First-principles data

AuCu2InSn4 in P-3m1, nickel substituting for copper (NiCu), 1/8 substitution | MACE-MPA-0 (machine-learned potential) | substitutional energy: -0.50 eV
Ba2Cu6P3 in P-62m, calcium substituting for barium (CaBa), 1/6 substitution | PET-MAD-S 1.6 (machine-learned potential) | substitutional energy: 0.67 eV
Ca8As5S in I-4, antimony substituting for arsenic (SbAs) (site 2 of 2), 1/10 substitution | DFT-PBEsol | substitutional energy: 0.52 eV
Ga2AlPSb2 in Cm, tellurium substituting for antimony (TeSb), 1/10 substitution | DFT-HSE06 (remark: doubtful: it includes the strain energy of another functional's geometry) | substitutional energy: 0.69 eV